Computed values

* kesterite Ag2ZnSnS4, strontium substituting for silver, site 2c at 0 0.5 0.25, in the growth that favours it most: r²SCAN with HSE06 band edges charge-state +1 formation energy (EF at the VB maximum) 0.05 eV, charge-state 0 formation energy (EF at the VB maximum) 1.66 eV
* Si, complex formed by tellurium at a substitutional site and tellurium at a substitutional site: HSE06 hybrid DFT Eb for Te(Si)^{•} + Te(Si)^{•} ⇌ (Te(Si)-Te(Si))^{••} (positive = bound) 1.06 eV, Eb for Te(Si)^{×} + Te(Si)^{•} ⇌ (Te(Si)-Te(Si))^{•} (positive = bound) 1.24 eV, Eb for Te(Si)^{×} + Te(Si)^{×} ⇌ (Te(Si)-Te(Si))^{×} (positive = bound) 1.19 eV